Computed values

Calculations on In2ScN3 (P-3m1) with PBEsol on HSE06 bands+SOC yield a directionally averaged electron mobility at 300 K of 1101 cm²/(V s), a basal-plane component of the electron mobility tensor at 300 K of 1071 cm²/(V s), a μe along c at 300 K of 1162 cm²/(V s), a p-type carrier mobility at 300 K (orientational average) of 116.2 cm²/(V s), an in-plane (ab) hole mobility at 300 K of 149.2 cm²/(V s) and a μh along c at 300 K of 50.15 cm²/(V s).
Calculations on ScAl₂N₃ (P3m1) ([0001] axis strained uniaxially by +3%) with PBEsol on HSE06 bands+SOC yield a directionally averaged electron mobility at 300 K of 35.59 cm²/(V s), an electron mobility along the stress direction at 300 K of 54.36 cm²/(V s), a mean transverse electron mobility (⊥ to the loading axis, 300 K) of 26.21 cm²/(V s), a p-type carrier mobility at 300 K (orientational average) of 12.57 cm²/(V s), a hole mobility parallel to the applied stress at 300 K of 2.966 cm²/(V s) and a mean hole mobility transverse to the applied stress at 300 K of 17.37 cm²/(V s).